DFT results

Q: What does r²SCAN+rVV10 give for a neutral Se vacancy (V$_{Se}$) in KNdTeSe (space group R3m) (remark: 4f moments left out)?
A: The M$_{tot}$(with vacancy) − M$_{tot}$(pristine) is 1.04 μ_B.

Task: estimate the r²SCAN result for a neutral Nd vacancy (V$_{Nd}$) in Nd$_{24}$C$_2$O$_{35}$ (space group P$\bar{1}$) (remark: 4f moments left out).
Answer: M$_{tot}$(with vacancy) − M$_{tot}$(pristine) 1 μ_B

Task: estimate the r²SCAN+rVV10 result for a neutral Hg vacancy in BaHgS2 (space group I4/mcm).
Answer: M$_{tot}$(with vacancy) − M$_{tot}$(pristine) 0.00 μ_B

Task: estimate the r²SCAN result for a neutral O vacancy (V$_{O}$) in tetragonal CuRh$_2$O$_4$.
Answer: M$_{tot}$(with vacancy) − M$_{tot}$(pristine) -0.05 μ_B

Task: estimate the r²SCAN result for a neutral N vacancy in FeHfN2 (space group P3m1).
Answer: M$_{tot}$(with vacancy) − M$_{tot}$(pristine) -1 μ_B

Task: estimate the r²SCANh result for a neutral O vacancy (V$_{O}$) in magnesium orthogermanate (space group P4$_1$22).
Answer: M$_{tot}$(with vacancy) − M$_{tot}$(pristine) 0.00 μ_B

Task: estimate the r²SCAN result for a neutral S vacancy in KSr4SiS4 (space group Pban).
Answer: M$_{tot}$(with vacancy) − M$_{tot}$(pristine) 0.00 μ_B

Task: estimate the r²SCAN result for a neutral N vacancy (V$_{N}$) in Ti$_2$ON$_2$ (space group P1).
Answer: M$_{tot}$(with vacancy) − M$_{tot}$(pristine) 0.00 μ_B

Task: estimate the r²SCAN result for a neutral O vacancy (V$_{O}$) in Sr$_3$MoO$_6$ (space group R$\bar{3}$).
Answer: M$_{tot}$(with vacancy) − M$_{tot}$(pristine) 1.99 μ_B

Task: estimate the r²SCAN result for a neutral C vacancy in W7OsC8 (space group P-6m2).
Answer: M$_{tot}$(with vacancy) − M$_{tot}$(pristine) 0.00 μ_B

Task: estimate the r²SCAN result for a neutral O vacancy in CaPbCdHfO6 (space group R3).
Answer: M$_{tot}$(with vacancy) − M$_{tot}$(pristine) 0.00 μ_B

Task: estimate the PBEsol result for a neutral O vacancy (V$_{O}$) in RbBa$_7$Sc$_4$Nb$_4$O$_{24}$ (space group P$\bar{4}$3m).
Answer: M$_{tot}$(with vacancy) − M$_{tot}$(pristine) 0.00 μ_B

Q: What does r²SCAN+rVV10 give for a neutral Sb vacancy in GeSbTe3 (space group R-3)?
A: The M$_{tot}$(with vacancy) − M$_{tot}$(pristine) is 0.00 μ_B.

Task: estimate the r²SCAN+rVV10 result for a neutral O vacancy (V$_{O}$) in caesium tellurate (space group Pnma).
Answer: M$_{tot}$(with vacancy) − M$_{tot}$(pristine) 0.00 μ_B

Task: estimate the r²SCAN result for a neutral O vacancy (V$_{O}$) in LaCu$_3$Ti$_4$O$_{12}$ (space group Im$\bar{3}$).
Answer: M$_{tot}$(with vacancy) − M$_{tot}$(pristine) -2 μ_B

Q: What does r²SCAN give for a neutral Nb vacancy (V$_{Nb}$) in Ta$_2$NbW$_5$Os (space group C2/m)?
A: The M$_{tot}$(with vacancy) − M$_{tot}$(pristine) is 0.00 μ_B.